First-principles data

Q: What does MACE-MPA-0 (machine-learned potential) give for Ag₅Al₂ (R-3m)?
A: The bulk modulus is 78 GPa.

Q: What does r2SCAN give for W substituting for Si in cubic CaSiO3 perovskite (Pm-3m) (1 in 8) (remark: doubtful: differences from other cells or methods may come from unequal k-meshes, smearings or other settings)?
A: The largest local spin magnetic moment μ_spin is 0.998 μB.

Q: What does r2SCAN+D3(BJ) give for Bi substituting for Se in Ta2CrS5Se (Cm) (1 in 4)?
A: The substitutional energy is 1.81 eV.

Task: estimate the HSE06 result for Mn substituting for Ni (site 2 of 4) in Sc3Ni7P4 (C2/m) (1 in 14).
Answer: degree of spin polarisation around EF -8.11 %, total spin magnetic moment of the cell 7.626 μB and largest local spin magnetic moment μ_spin 3.884 μB

Task: estimate the LDA result for a palladium-for-germanium substitution in Cu₂GeS₃ (Cm) (1/5 substitution).
Answer: electronic density of states near the Fermi level (within about 0.4 eV) 0.308 states/eV per atom

Task: estimate the HSE06 result for a (110)-oriented surface of Fe₂CoPd₃ (P4/mmm) (7.5 Å thick film) (remark: doubtful: the cells may be in different spin or electronic states, so their differences needn't come from the stated change).
Answer: electronic density of states near the Fermi level (within about 0.2 eV) 0.272 states/eV per atom, degree of spin polarisation around EF -35.59 % and largest local spin magnetic moment μ_spin 3.560 μB

Q: What does optB88-vdW give for a neutral Pt vacancy in YPt2Zn (P4/mmm) (32-atom cell, from the pure elements) (remark: doubtful: it includes the strain energy of another functional's geometry)?
A: The defect formation enthalpy ΔHf is 1.69 eV.

Task: estimate the PET-OMat-S (machine-learned potential) result for Ag4Cd2Ge2SeSTe6 (Pm).
Answer: average volume per atom 31.2 Å³/atom

Q: What does r2SCAN give for the (101) surface of La3ZnIn2 (P4/mmm) (10.8 Å film)?
A: The surface energy per unit area is 1.03 J m-2.

Task: estimate the HSE06 result for a (0001)-oriented surface of Sc₃S₂ (R-3c) (11.7 Å thick film).
Answer: workfunction 4.07 eV

Q: What does HSE06 give for Co substituting for Ni in Ni2Si3 (P63/mmc) (1 in 12)?
A: The electronic density of states near the Fermi level (within about 0.4 eV) is 0.222 states/eV per atom.

Q: What does r2SCAN give for LiNiH3 (Pm-3m)?
A: The cell parameter a is 3.218 Å.

Task: estimate the r2SCAN result for TiZnGa (P-6m2).
Answer: average volume per atom 15.1 Å³/atom

Q: What does vdW-DF-C09 give for a neutral hydrogen interstitial defect in CaCuW₂O₈ (P-1) (36-atom simulation cell)?
A: The theoretical electronic gap between occupied and empty levels is 0.000 eV.

Q: What does PBEsol+DMFT give for Li2MnTeO6 (C2)?
A: The long-time d-shell moment in the paramagnet (maximum over sites) is 2.963 μB and the largest equal-time local magnetic moment of any d shell is 3.167 μB.

Q: What does r2SCAN give for a neutral iron monovacancy (site 1 of 3) in Fe₁₄CoPt (Pm-3m) (32-atom simulation cell)?
A: The electronic density of states near the Fermi level (within about 0.4 eV) is 0.569 states/eV per atom, the degree of spin polarisation around EF is -54.22 %, the total spin magnetic moment of the cell is 78.2 μB and the largest local spin magnetic moment μ_spin is 3.014 μB.

Q: What does HSE12 give for a neutral calcium monovacancy (16-fold site) in Ca₃Pt₂Ni₇ (R-3m) (36-atom simulation cell) (remark: doubtful)?
A: The total spin magnetic moment of the cell is 15.81 μB.

Q: What does r2SCAN give for an arsenic-for-aluminum substitution in RuAl₂ (I4/mmm) (1/18 substitution)?
A: The substitutional energy is 1.65 eV.

Q: What does HSE06 give for a (100)-oriented surface of orthorhombic RuB₂ (14.3 Å thick film)?
A: The workfunction is 5.05 eV.

Q: What does HSE06 give for MnPd₁₄Ga (P4/mmm)?
A: The electronic density of states near the Fermi level (within about 0.4 eV) is 0.502 states/eV per atom, the degree of spin polarisation around EF is -44.12 % and the largest local spin magnetic moment μ_spin is 4.441 μB.

Q: What does BEEF-vdW give for a neutral platinum monovacancy in PtPd₄Cu₃ (Pmma) (32 atoms per supercell, pure elements as reference) (remark: doubtful: it includes the strain energy of another functional's geometry)?
A: The defect formation enthalpy ΔHf is 0.87 eV.

Task: estimate the r2SCAN result for Ti₂VSi₂Ge (Cmmm).
Answer: average volume per atom 14.3 Å³/atom

Q: What does HSE06 give for a sheet of TlCdF2Br (P4mm) (1 layer) (remark: doubtful)?
A: The electron affinity (EA) is 1.61 eV.

Task: estimate the GAM result for a bromine-for-sulfur substitution (next to 3 Mg and 3 Pb) in Mg₂Pb₃S₃Se₂ (C2/m) (1/9 substitution) (remark: doubtful: it relaxed to a cell whose proportions differ from the given one's by over 8%).
Answer: substitutional energy -0.01 eV